Simulation summary

AgBiZrS₄ (010) surface in Imma, half a plane of Bi termination above S by r²SCAN => vertical relaxation of surface bismuth (negative towards the centre of the slab) -0.11 angstrom
Ti₀.₆₂₅V₀.₃₇₅O₂ in Pmma, disordered solid solution by r2SCAN+U (remark: The cell didn't keep the structure that is given, since the atoms of one kind of site moved 0.10 Å together, so its values are those of a distorted form) => mean magnitude of m_s(V) inside atomic spheres 0.80 μB